* 4H-SiC [#186], S-for-C substitution adjacent to an O-for-C substitution (S_C–O_C), 4H phase, q = +2, C lattice site with 4 C–Si distances of 1.89 Å: DFT-r2SCAN (remark: such values missed their lab check; the frozen core may make Si's shifts 10 to 20% too large) initial-state Si 2p binding-energy shift from the perfect crystal (one atom 1.7 Å from the defect's centre) 1.47 eV, initial-state Si 2p binding-energy shift from the perfect crystal (mean over 2 atoms 2.5 Å from the defect's centre, the lower in value of 2 sorts there) 1.27 eV, initial-state Si 2p binding-energy shift from the perfect crystal (mean over 2 atoms 2.5 Å from the defect's centre, the higher in value of 2 sorts there) 1.50 eV, initial-state Si 2p binding-energy shift from the perfect crystal (one atom 3.5 Å from the defect's centre, the lower in value of 2 sorts there) 0.37 eV, initial-state Si 2p binding-energy shift from the perfect crystal (one atom 3.5 Å from the defect's centre, the higher in value of 2 sorts there) 1.21 eV
* HfSiO4 [I41/amd], Si on Hf's site next to Si on Hf's site, charge -2: DFT-r2SCAN (remark: such values missed their lab check; the frozen core may make Si's shifts 10 to 20% too large) initial-state Si 2p binding-energy shift from the perfect crystal (one atom 0.7 Å from the defect's centre) -0.04 eV, initial-state Si 2p binding-energy shift from the perfect crystal (one atom 2.1 Å from the defect's centre) -0.33 eV, initial-state Si 2p binding-energy shift from the perfect crystal (one atom 3.9 Å from the defect's centre) -1.06 eV, initial-state Si 2p binding-energy shift from the perfect crystal (one atom 4.3 Å from the defect's centre) -1.14 eV